Computed values

Formula	Symmetry	System	Method	Remark	Greatest distance moved by any host atom [Å]
tetragonal Al5N4P	I-4m2, no. 119	neutral N self-interstitial (N_i), 50-atom cell	r²SCAN	-	0.764
tetragonal GeO2	I-42d, no. 122	neutral He interstitial (He_i), 24-atom cell	r²SCAN	-	0.046
tetragonal Ti2Pt	I4/mmm, no. 139	neutral O interstitial (O_i), 27-atom cell	r²SCAN	-	0.213
trigonal LuCuZnAs2	P3m1, no. 156	neutral Cu self-interstitial (Cu_i), 30-atom cell	r²SCAN	-	0.145
rhombohedral Ba2Pt6BSb	R-3m, no. 166	neutral Ba self-interstitial (Ba_i), 30-atom cell	r²SCAN	-	1.094
cubic Li2CaGe	Fm-3m, no. 225	neutral Li self-interstitial (Li_i), 64-atom cell	r²SCAN	-	0.531
C15 ScAl2	Fd-3m	neutral C interstitial, 24-atom cell	r²SCAN	-	0.293
trigonal Nb2CSe2	P-3m1, no. 164	neutral Nb self-interstitial (Nb_i), 35-atom cell	r²SCAN+rVV10	-	0.085
orthorhombic In3GaP2As2	Fmm2, no. 42	neutral Ga self-interstitial (Ga_i), 32-atom cell	r²SCAN	-	0.103
NaAlSe2	C2/m	neutral Se vacancy (4-fold site), 32-atom cell	HSE06	-	0.275
Cd6ZnSe3Te4	P1	neutral Te interstitial, 28-atom cell	r²SCAN	-	1.368
Ta3WC3	R3m	neutral O interstitial, 28-atom cell	r²SCAN	-	0.075
monoclinic LaThPt4Si4	C2/m, no. 12	neutral O interstitial (O_i), 30-atom cell	r²SCAN	-	0.502
monoclinic Ti2ZnO	P2_1/m, no. 11	neutral N interstitial (N_i), 32-atom cell	r²SCAN	-	0.218
Ti2CF2 MXene	-	neutral F self-interstitial (F_i), 35-atom cell	r²SCAN+D3(BJ)	-	2.085
D019 WIr3	P6_3/mmc, no. 194	neutral N interstitial (N_i), 24-atom cell	r²SCAN	-	0.153
tetragonal Ca2FeIr4Ge3	P-4m2, no. 115	neutral Ca self-interstitial (Ca_i), 30-atom cell	PBEsol	not the ground state	2.682
triclinic Ba6PN2	P-1, no. 2	neutral O interstitial (O_i), 36-atom cell	r²SCAN	-	1.099
tetragonal Zr4GaSb	P4/mcc, no. 124	neutral H interstitial (H_i), 24-atom cell	r²SCAN	-	0.057
hexagonal Hf3B2Bi	P6_3/mmc, no. 194	neutral N interstitial (N_i), 36-atom cell	r²SCAN	-	0.204
Rb2NaRuF6	Fm-3m	neutral Cu interstitial, 30-atom cell	PBEsol	-	0.606
orthorhombic TaNiTe2	Pmna, no. 53	neutral Ta self-interstitial (Ta_i), 32-atom cell	r²SCAN+rVV10	-	0.653
monoclinic Ca3Mg2Ga4	C2/m, no. 12	neutral H interstitial (H_i), 27-atom cell	PBEsol	-	0.231
orthorhombic Hf4BN2	Cmcm, no. 63	neutral H interstitial (H_i), 42-atom cell	r²SCAN	-	0.045